Computed values

When AcP in Fm-3m is calculated with DFT-r2SCAN, the crystallographic density D$_{x}$ is 6.81 g/cm3, the energy above the lowest-energy combination of other phases is -247 meV/atom and the cohesive energy E$_{c}$ is 5.21 eV/atom. When Pd$_{4}$Si in Cmmm is calculated with DFT-r2SCAN, the crystallographic density D$_{x}$ is 9.95 g/cm3, the energy above the lowest-energy combination of other phases is 20 meV/atom, the cohesive energy E$_{c}$ is 4.69 eV/atom and the N(E$_{F}$) is 0.37 per eV per atom. In the lab, Pd4Si (amorphous) shows a density of 10.3 g/cm³ (298 K). We ran r²SCAN+U on W$_{9}$PoO$_{30}$ in P-1 and found that its crystallographic density D$_{x}$ is 7.40 g/cm3 and its energy above the lowest-energy combination of other phases is 43 meV/atom. We ran DFT-r2SCAN on CaNi4In in F-43m and found that its crystallographic density D$_{x}$ is 7.61 g/cm3, its energy above the lowest-energy combination of other phases is 22 meV/atom, its cohesive energy E$_{c}$ is 4.02 eV/atom and its N(E$_{F}$) is 0.59 per eV per atom. We ran r²SCAN+rVV10 on Lu$_{2}$BiO$_{2}$ in Amm2 and found that its crystallographic density D$_{x}$ is 9.90 g/cm3, its energy above the lowest-energy combination of other phases is 50 meV/atom, its cohesive energy E$_{c}$ is 6.35 eV/atom and its N(E$_{F}$) is 0.12 per eV per atom. When NiTiO$_{3}$ in Imm2 is calculated with DFT-r2SCAN, the crystallographic density D$_{x}$ is 4.93 g/cm3, the energy above the lowest-energy combination of other phases is 81 meV/atom and the cohesive energy E$_{c}$ is 5.97 eV/atom. As measured, NiTiO3 (hexagonal, R-3) has a density of 5 g/cm³ (298 K). When NaCu$_{5}$V$_{2}$O$_{12}$ in Pn-3 is calculated with DFT-r2SCAN, the crystallographic density D$_{x}$ is 5.56 g/cm3, the energy above the lowest-energy combination of other phases is 84 meV/atom, the cohesive energy E$_{c}$ is 4.57 eV/atom and the N(E$_{F}$) is 0.36 per eV per atom. We ran DFT-r2SCAN on Sr$_{7}$Ir$_{4}$O$_{15}$ in R32 and found that its crystallographic density D$_{x}$ is 7.38 g/cm3, its energy above the lowest-energy combination of other phases is 67 meV/atom and its cohesive energy E$_{c}$ is 5.29 eV/atom. When U8Al23 in P4/mmm (no spin) is calculated with DFT-r2SCAN, the crystallographic density D$_{x}$ is 7.01 g/cm3, the cohesive energy E$_{c}$ is 4.08 eV/atom and the N(E$_{F}$) is 1.759 per eV per atom. We ran vdW-DF3-opt2 on Si$_{39}$P$_{2}$Se$_{40}$S$_{39}$ in P1 and found that its crystallographic density D$_{x}$ is 3.14 g/cm3 and its energy above the lowest-energy combination of other phases is 16 meV/atom. When U$_{4}$Zr$_{5}$C$_{9}$ in I4/mmm is calculated with DFT-PBEsol, the crystallographic density D$_{x}$ is 10.20 g/cm3, the energy above the lowest-energy combination of other phases is 28 meV/atom and the N(E$_{F}$) is 0.90 per eV per atom. When V$_{9}$Te$_{8}$ in P3m1 is calculated with DFT-r2SCAN, the crystallographic density D$_{x}$ is 6.50 g/cm3, the energy above the lowest-energy combination of other phases is 134 meV/atom and the cohesive energy E$_{c}$ is 4.01 eV/atom.